Computed values

PET-OMat-S (machine-learned potential) run on Mg5PdZn (P4/mmm) finished: formation energy from the elements = -0.23 eV atom⁻¹
DFT-PBEsol run on Sc3InN4 (I4/mmm), at 3 GPa (remark: without LO-TO splitting) finished: highest Γ-point phonon frequency = 533 cm⁻¹
DFT-PBEsol run on Al4TiSnO10 (aluminum titanium tin oxide) (Amm2, orthorhombic) finished: θ_D from elastic constants = 694.4 K
DFT (LDA) run on Sn2GeSe3 (P3m1, trigonal) finished: incompressibility = 50 GPa
DFT-r2SCAN run on Pb2SnSTe2 (P-3m1) finished: direction-averaged hole mass m_h (harmonic mean) = 0.106 m_0
vdW-DF2 run on Rb4Ta3NbO12 (rubidium tantalum niobium oxide) (Im-3m, cubic) finished: electron effective mass m* = 0.45 m_0
DFT-HSE06 run on MoNb2CN2 (I4/mmm) finished: average DOS within approximately ±0.2 eV of the Fermi level = 0.402 states/eV per atom
PET-MAD-S 1.6 (machine-learned potential) run on LiHfIrGe (F-43m), +1.5% shear strain between [001] and [110] finished: energy relative to the unstrained structure = 0.857 meV atom⁻¹, shear stress σ_s = 1.258 GPa
optB88-vdW run on BaSr3O4 (Pm-3m), +2% biaxial strain in the (001) plane finished: calculated band-gap energy = 2.40 eV
DFT-r2SCAN run on Sr3Ca3SnS8 (strontium calcium tin sulfide) (R-3m, rhombohedral), +3% strain along [11-20], no Poisson relaxation finished: energy relative to the unstrained structure = 6.305 meV atom⁻¹, σ (uniaxial, tension positive) = 2.477 GPa
DFT-HSE06 run on CuHg2ScTe4 (copper mercury scandium telluride) (Cm, monoclinic) finished: calculated band-gap energy = 1.11 eV
DFT-r2SCAN run on B5N2P2As (Imm2, orthorhombic) finished: lowest zone-center optical phonon frequency (negative if imaginary) = 156.6 cm⁻¹